With r²SCAN+U, we obtain for MgSnVCl6 (space group P-31c) a ⟨q_Bader⟩(Mg) of 1.74 e, a ⟨q_Bader⟩(Sn) of 1.40 e, a ⟨q_Bader⟩(V) of 1.46 e and a ⟨q_Bader⟩(Cl) of -0.77 e.